Simulation summary

At the RPBE-D3//r2SCAN+rVV10 level, Pt(MeCp)Me3 adsorbed on Si0.5Ge0.5(100), with OH on each dimer's Si and H on its Ge, on alternate sides of the row (molecular adsorption, coverage 0.82 nm⁻²) (remark: not checked against measurements; one random arrangement of the alloy) shows an adsorption energy (negative if bound) of -0.76 eV.
According to ωB97M-V//r2SCAN+rVV10, H2O2 on fluorinated alpha-Al2O3(0001) with 15.3 bridge-bonded F per nm² (molecular adsorption, coverage 0.73 nm⁻²) (remark: not checked against measurements) has an adsorption energy (negative if bound) of -0.22 eV.
According to ωB97M-V//r2SCAN+rVV10, the CO adsorption complex on OH-covered amorphous SiO2, with 4.1 OH groups/nm² (molecular adsorption, coverage 0.69 nm⁻²) (remark: the same calculation in r2SCAN+rVV10 missed its lab check; one small patch, and a learned potential made the glass; the surface is metastable, as it has a lower form) has an adsorption energy (negative if bound) of -0.31 eV.
At the r2SCAN+rVV10 level, BuPO3H2 adsorbed on Si(100)-(2×1), with one Cl on each dimer atom (coverage 0.42 per nm², intact) (remark: not checked against measurements; at best metastable, as a reacted form is lower in r2SCAN+rVV10; a bond of the surface opens) shows an adsorption energy (negative if bound) of -0.83 eV.
At the HSE06-D3//r2SCAN+rVV10 level, HfF4 adsorbed on diamond(100)-(2×1) with one H on each dimer atom (molecular adsorption, coverage 0.99 nm⁻²) (remark: not checked against measurements) shows an adsorption energy (negative if bound) of -0.36 eV.
At the r2SCAN+rVV10//rev-vdW-DF2 level, SiH3Cl adsorbed on the Ir (111) facet (remark: the same calculation in rev-vdW-DF2 missed its lab check; some starts fell apart, so it may be short-lived) shows an adsorption energy (negative if bound) of -0.58 eV and a formation energy (against SiH4(g), HCl(g) and H2(g)) of -1.37 eV.
At the RPBE-D3//r2SCAN+rVV10 level, O3 adsorbed on bare β-Ga2O3(010) (coverage 0.73 per nm², intact) (remark: the program warned about an electronic state; the gap nearly closes, so it's sensitive to the cell and method; the surface is metastable, as it has a lower form) shows an adsorption energy (negative if bound) of -1.43 eV.
According to rev-vdW-DF2//r2SCAN+rVV10, dicobalt hexacarbonyl tert-butylacetylene adsorbed on amorphous HfO2 with 6.7 OH per nm² (molecular adsorption, coverage 0.42 nm⁻²) (remark: not checked against measurements; one small patch, and a learned potential made the glass) has an adsorption energy (negative if bound) of -0.93 eV.
According to r2SCAN+rVV10//rev-vdW-DF2, SiBr2 adsorbed on the Mo (110) facet (remark: the same calculation in rev-vdW-DF2 missed its lab check; some starts fell apart, so it may be short-lived) has an adsorption energy (negative if bound) of -3.74 eV and a formation energy (against HBr(g), SiH4(g) and H2(g)) of -3.68 eV.
At the RPA@PBEsol//r2SCAN+rVV10 level, NH3 adsorbed on amorphous InGaZnO4 with 6.9 OH per nm² (coverage 0.86 per nm², intact) (remark: not checked against measurements; one small patch, and a learned potential made the glass; the surface is metastable, as it has a lower form) shows an adsorption energy (negative if bound) of -0.84 eV.
At the r2SCAN+rVV10 level, ClF3 over hydroxylated h-La2O3(0001) (hexagonal, 10.0 OH per nm²) (molecular adsorption, coverage 0.83 nm⁻²) (remark: not checked against measurements; one of several forms of this termination; the surface is metastable, as it has a lower form; at best metastable, as a reacted form is lower in r2SCAN+rVV10) shows an adsorption energy (negative if bound) of -2.09 eV.
According to r2SCAN+rVV10, HfCl4(ads) on clean Cu(110) (molecular adsorption, coverage 0.93 nm⁻²) (remark: this method missed its lab check) has an adsorption energy (negative if bound) of -2.57 eV.
According to rev-vdW-DF2, atomic Zn adsorbed on Ni(111) (remark: this method missed its lab check) has an adsorption energy (negative if bound) of -1.52 eV and a formation energy (against Zn(s)) of -0.41 eV.
At the optB88-vdW//rev-vdW-DF2 level, SiI3CH3 adsorbed on Si-terminated ZrSi2(021) (axes c < a < b) (remark: the same calculation in rev-vdW-DF2 missed its lab check) shows an adsorption energy (negative if bound) of -0.87 eV and a formation energy (against CH4(g), SiH4(g), HI(g) and H2(g)) of -2.88 eV.
According to HSE06-D3//r2SCAN+rVV10, EtSH adsorbed on hydroxylated anatase TiO2(001), with 4.7 terminal OH per nm² (molecular adsorption, coverage 0.78 nm⁻²) (remark: not checked against measurements; the real surface's reconstruction is left out) has an adsorption energy (negative if bound) of -0.75 eV.
According to vdW-DF2, Ta(NtBu)(NEt2)3 adsorbed on bare Ru(0001) (molecular adsorption, coverage 0.63 nm⁻²) (remark: the same calculation in r2SCAN+rVV10 missed its lab check) has an adsorption energy (negative if bound) of -0.74 eV.
At the optB88-vdW//rev-vdW-DF2 level, AlH3(N(CH3)3) adsorbed on Al/Rh-terminated RhAl(110) (remark: the same calculation in rev-vdW-DF2 missed its lab check) shows an adsorption energy (negative if bound) of -3.03 eV and a formation energy (against Al(s), CH4(g), NH3(g) and H2(g)) of -0.64 eV.
According to RPBE//rev-vdW-DF2, CH4 on Si-terminated tetragonal MoSi2(112) (remark: the same calculation in rev-vdW-DF2 missed its lab check) has an adsorption energy (negative if bound) of 0.07 eV.
According to ωB97M-V//r2SCAN+rVV10, atomic F adsorbed on 4H-SiC(0001), with one H on each top Si atom (coverage 1.02 per nm²) (remark: not checked against measurements; at best metastable, as a reacted form is lower in r2SCAN+rVV10; a bond of the surface opens) has an adsorption energy (negative if bound) of -1.86 eV and an adsorption energy (against half a free F2 molecule) of -1.04 eV.
According to HSE06-D3//r2SCAN+rVV10, NH2 adsorbed on bare InP(110) (coverage 0.68 per nm², intact) (remark: the same calculation in r2SCAN+rVV10 missed its lab check) has an adsorption energy (negative if bound) of -1.73 eV.
According to vdW-DF2, CoCp(CO)2 adsorbed on bare RuAl(110) (coverage 1.00 per nm², intact) (remark: the same calculation in r2SCAN+rVV10 missed its lab check) has an adsorption energy (negative if bound) of -1.65 eV.
According to RPBE-D3//r2SCAN+rVV10, SiMe3Cl adsorbed on β-Si3N4(0001) with 6.0 NH2 and 6.0 NH per nm² (coverage 0.67 per nm², intact) (remark: not checked against measurements) has an adsorption energy (negative if bound) of -0.47 eV.
At the HSE06-D3//r2SCAN+rVV10 level, Cl adatom on H-terminated Ge(100)-(2×1) (one H per dimer atom) (adsorbate density 0.78 nm^-2) (remark: not checked against measurements; the program warned about an electronic state; a self-trapped state could be lower; the gap nearly closes, so it's sensitive to the cell and method) shows an adsorption energy (negative if bound) of -1.53 eV and an adsorption energy (against half a free Cl2 molecule) of -0.21 eV.
According to RPBE-D3//r2SCAN+rVV10, adsorbed HCl on fluorinated bixbyite-phase Y2O3(111) with a bridging F density of 3.1 nm⁻² (molecular adsorption, coverage 0.52 nm⁻²) (remark: not checked against measurements; at best metastable, as a reacted form is lower in r2SCAN+rVV10) has an adsorption energy (negative if bound) of -0.28 eV.
According to rev-vdW-DF2, Mo(C6H6)2(ads) on clean Co(0001) (molecular adsorption, coverage 1.19 nm⁻²) (remark: the same calculation in r2SCAN+rVV10 missed its lab check; partly dissociated, with a bond stretched by over 18%) has an adsorption energy (negative if bound) of -1.55 eV.
At the optB88-vdW//rev-vdW-DF2 level, adsorbed CH4 on Rh(111) with preadsorbed CH3 at 7.9 per nm² (lateral cell area: 1.01 nm²) (remark: the same calculation in rev-vdW-DF2 missed its lab check on clean surfaces; the search may have missed a lower arrangement of the layer) shows an adsorption energy (negative if bound) of -0.17 eV and a change in adsorption energy from the clean surface (positive if weaker) of 0.02 eV.
At the rev-vdW-DF2 level, CH3NCH2 adspecies on the Si termination of NbSi2(10-12) (remark: this method missed its lab check) shows an adsorption energy (negative if bound) of -1.84 eV and a formation energy (against CH4(g), NH3(g) and H2(g)) of 1.26 eV.